DFT results

A Mo substitutional (Mo<sub>Ge</sub>) in germanium was studied in DFT-r2SCAN, where its distance from the Mo atom to its nearest neighbour, Ge (charge 0) equals 2.49 Å and its displacement of the Mo atom from the lattice site (charge 0) equals 0.14 Å.